DFT results

[PBEsol] MgCd3Zn2S6 [P3m1]: ε_s = 9.0
[PBEsol] Sr2Fe2OS2Br2 [I4/mmm]: near-Fermi-level density of states (DOS, window half-width ≈ 0.2 eV) = 0.478 states/eV per atom, DOS spin polarization near E_F = -61.40 %, max. atomic spin moment m_s = 3.260 μ_B